Simulation summary

Within HSE06, a Pb dopant on an Al site in ordered In₀.₂₅Al₀.₇₅P in P4̄3m (ordered phase of the alloy) is found to have a distance from the Pb atom to its nearest neighbour, P (charge +1) of 2.56 Å, a displacement of the Pb atom from the lattice site (charge +1) of 0.00 Å, a distance from the Pb atom to its nearest neighbour, P (charge 0) of 2.67 Å, a displacement of the Pb atom from the lattice site (charge 0) of 0.00 Å, a distance from the Pb atom to its nearest neighbour, P (charge -1) of 2.74 Å and a displacement of the Pb atom from the lattice site (charge -1) of 0.16 Å.